- clean (100) face of silicon with p(2×2)-ordered buckled dimers, band of the C-C stretch of CH3 bonded to C (mixed with the N-C stretch of CH2 bonded to C and N; the 3rd highest in wavenumber of 3 such; 2 modes per cell) at the reacting site after the step Hf(NEtMe)4 → Hf(NEtMe)3* + NEtMe*, slab model with a cell area of 1.2 nm²: r²SCAN+rVV10 (remark: the product may have lower forms) harmonic wavenumber of the band's lowest mode 896 cm-1, harmonic wavenumber of the band's highest mode 909 cm-1
- α-cristobalite SiO2(101) with a single-silanol density of 4.9 nm⁻², band of the Si-O stretch of OH bonded to Hf and Si (mixed with the torsion of OH bonded to Si; 2 modes per cell) at the reacting site before the step Hf-O-H* + GaMe3 → Hf-O-GaMe2* + CH4 (earlier: HfCl4 binds at O-H and loses Cl as HCl, then H2O replaces the grafted group's Cl with OH, releasing HCl (three times)), slab model with a cell area of 1.6 nm²: r²SCAN+rVV10 (remark: such values missed their lab check in r2SCAN+rVV10) harmonic wavenumber of the band's lowest mode 839 cm-1, harmonic wavenumber of the band's highest mode 857 cm-1, harmonic wavenumber (as seen by a field normal to the surface) 856 cm-1, harmonic wavenumber (as seen by a field parallel to the surface) 841 cm-1
- β-Si3N4(0001) (NH2: 6.0 nm⁻², NH: 6.0 nm⁻²), band of the symmetric N-H stretch of NH2 bonded to Hf (2 modes per cell) at the reacting site after the step N-Hf(NH2)(NMe2)2* + NH3 → N-Hf(NH2)2(NMe2)* + HNMe2 (earlier: Hf(NMe2)4 binds at N-H and loses NMe2 as HNMe2, then NH3 replaces the grafted group's NMe2 with NH2, releasing HNMe2), slab model with a cell area of 1.5 nm²: r²SCAN+rVV10 (remark: such values missed their lab check in r2SCAN+rVV10; the product may have lower forms) harmonic wavenumber of the band's lowest mode 3480 cm-1, harmonic wavenumber of the band's highest mode 3505 cm-1